formula & space group & system & functional & remark & result \\
\hline
Si40C44H60 model of a-SiC:H at 42 at% H & - & reaction Si-Si + NH3 → Si-NH2 + H-Si of one molecule with one Si-Si bond, at one 2.39 Å bond picked for a low transition state, with the attacked Si bonded to 2 C and 2 Si, and the leaving Si to 1 H, 2 C and 1 Si at angles of 98°, 116° and 116° to the bond & r2SCAN on r2SCAN+rVV10 geometries & the same calculation in r2SCAN+rVV10 missed its lab check on reaction energies; the glass is a bond-switching model & E(product) − E(empty glass) − E(free molecule) 0.15 eV \\
PdAl & P213 & (100) surface, outer planes as cut: AlPd/AlPd/Pd/Al at depths of 0.0/1.0/2.4/2.5 Å & r2SCAN+rVV10//rev-vdW-DF2 & not checked against measurements & γ_surf 1.8 J/m² \\
cubic BP & - & point defect Cl_{i} & r²SCAN & the spin is unsure; a lower state may be missing & number of unpaired electrons (q = +1) 0.0; number of unpaired electrons (q = 0) 1; local magnetic moment on the Cl atom in charge state 0, within its PAW sphere 0.04 μ_B \\
Zr in place of Hf at the 180° domain wall on (010) in polar orthorhombic (Pca21) Hf0.5Zr0.5O2 & - & with the tetragonal pattern kept and the polar layers in register, cations ordered in planes that alternate along c, at -2% biaxial strain across the polar axis, charge 0, defect at (0, 0, 0) of the non-polar parent's cell, one defect per 53 Å² of wall, wall moving with oxygen staying in its cation tetrahedron & LDA on r2SCAN+rVV10 geometries & not checked against measurements; corrected for a drift in the clean cell's energy & domain-wall step barrier through the defect, easier direction 0.203 eV; domain-wall step barrier through the defect, harder direction 0.257 eV; highest overall energy barrier for domain-wall motion past the defect in the easier direction 0.284 eV; overall migration barrier of the domain wall past the defect in the harder direction 0.304 eV \\
hexagonal Zr4Al3 & No. 191 & (10-10) surface orientation, in-plane transport direction orthogonal to [0001], no grain boundaries, purely diffuse surface scattering & r2SCAN + a Boltzmann size-effect model & not checked against measurements; its bulk resistivity comes from a calculation that missed its lab check & resistivity of a 5 nm wide square wire at 295 K 67.6 μΩ-cm; resistivity of a 10 nm wide square wire at 295 K 48.5 μΩ-cm; resistivity of a 20 nm wide square wire at 295 K 38.7 μΩ-cm \\
cubic TiN & No. 225 & Cu substituting for Ti at the unstable stacking fault for 1/2[1-10] slip on (110) & RPBE on r2SCAN geometries & not checked against measurements & ΔE_seg (site adjacent to the fault plane, nearest position, negative = segregation favored) -0.764 eV \\
amorphous SiO2 surface with OH at an areal density of 4.1 nm⁻² & - & surface O atom (bonded to H and Si, and to Hf of the adsorbate; 0.7 Å below the adsorbate-free surface's top heavy atom) beside the adsorbed product of the step O-H* + O-Hf(OH)3* → (O)2Hf(OH)2* + H2O (earlier: HfCl4 binds at O-H and loses Cl as HCl, then H2O replaces the grafted group's Cl with OH, releasing HCl (three times)), surface concentration Γ = 0.69 nm⁻² & r2SCAN ΔSCF on r2SCAN+rVV10 geometries & its lab check passed, but had no case like this; one small patch, and a learned potential made the glass; the surface is metastable, as it has a lower form; the product may have lower forms & O 1s BE (vs. E_vac of the adsorbate-free surface, one-point calibration to experiment) 539.67 eV; O 1s BE shift from the substrate signal 1.47 eV; initial-state contribution to the O 1s core-level shift relative to the substrate peak 1.04 eV; final-state component of the O 1s CLS (referenced to the substrate line) 0.43 eV \\
dissociative electron attachment to gas-phase PBr2 yielding PBr⁻ + Br & - & - & r2SCAN-D4//ωB97X-D3(BJ) & not checked against measurements & Eth (thermochemical, 0 K) 1.60 eV \\
Ni-doped m-ZrO2 (P21/c), 3.12 cat% Ni, with 1.56% compensating O vacancies & - & fully relaxed, single Zr31NiO63 SQS & r2SCAN+rVV10 & - & beta angle of the monoclinic unit cell 99.2 degrees; volume/cation 35.05 Å³; overall spin moment of the cell obtained from a parallel-spin initial guess 2 μ_B \\
amorphous GeO2 & - & reaction Ge-O + HF → Ge-F + H-O of one molecule with one Ge-O bond, at one 1.76 Å bond picked as typical, with the attacked Ge bonded to O at 1.75, O at 1.76, O at 1.77 and O at 1.77 Å, and the leaving O to 2 Ge at an angle of 126° to the bond, with the molecule beside it, before it reacts & r2SCAN+rVV10 & a learned potential made the glass & net Bader charge of the germanium atom under attack 2.49 e; Bader charge on the leaving O atom -1.24 e; Bader charge on the F atom of the molecule -0.81 e; net Bader charge on the transferring H 0.76 e \\
dissociation step *COH → *OH + *C on the Si-terminated (10-12) facet of TaSi2 & - & - & harmonic transition-state theory on r2SCAN+rVV10//rev-vdW-DF2 & the same calculation in rev-vdW-DF2 missed its lab check on barriers; the surface itself rearranges & common logarithm of the rate constant of the back reaction in s⁻¹ per site, at 300 °C and unit coverages -3.1 \\
5-layer stack of WSe2 in AbA CaC AcA BaB AbA stacking & - & stacking listed bottom to top, anions in uppercase & HSE06 on r2SCAN+rVV10 geometries & not checked against measurements & E_CBM(0.53 Γ→K) − E_vac (top side) -3.587 eV; fraction of the CBM state localized on layer 1 from the bottom 4 %; fraction of the CBM state localized on layer 2 from the bottom 17 %; fraction of the CBM state localized on layer 3 from the bottom 28 %; fraction of the CBM state localized on layer 4 from the bottom 34 %; fraction of the CBM state localized on layer 5 from the bottom 17 % \\